Compound  System  Method  Remark  Change in phosphorus 2p binding energy from its perfect-crystal value [eV]  P 2p initial-state CLS vs. defect-free bulk [eV]  Screening contribution to the P 2p binding-energy shift with respect to the pristine crystal [eV]
Ga1 P1  Sn atom occupying a P lattice site, charge -1, atom: P with 4 Ga at 2.33 to 2.36 Å, 3.9 Å from the defect  r2SCAN ΔSCF  such values missed their lab check, which had only other elements; one k-point can split like atoms by about 0.3 eV  -0.33  -0.32  -0.01